DFT results

crystal & system & functional & remark & BE(Pt 4f7/2) relative to the Fermi edge with single-line experimental calibration [eV] & binding energy offset of the platinum 4f7/2 photoemission peak from the substrate's own peak [eV] & initial-state contribution to the Pt 4f7/2 core-level shift relative to the substrate peak [eV] & final-state term of ΔEB(Pt 4f7/2) relative to the substrate peak [eV] \\
\hline
bare Pt(111) slab & surface Pt atom (bonded to 9 Pt, and to Cl of the adsorbate; level with the adsorbate-free surface's top heavy atom; one of 6 alike) beside reacted Cl2 (split into 2 × Cl (on Pt)), surface coverage 0.94 nm⁻² & r2SCAN ΔSCF on r2SCAN+rVV10 geometries & other products may be lower & 70.95 & -0.11 & -0.19 & 0.08 \\